Simulation summary

## α-cristobalite SiO<sub>2</sub>(101) surface with 4.9 single silanol groups per nm², band of the Si-O stretch of OH bonded to Si (the higher in wavenumber of 2 such; one mode per cell) at the reacting site after the step O-SiH3* + H2O → O-SiH2(OH)* + H2 (earlier: SiH3(NiPr2) binds at O-H and loses NiPr2 as HNiPr2), 1.6 nm² supercell
r²SCAN+rVV10 results
remark: such values missed their lab check in r2SCAN+rVV10; the product may have lower forms
harmonic vibrational frequency: 959 cm-1
harmonic wavenumber ν̃ of the deuterated analogue (D instead of H): 957 cm-1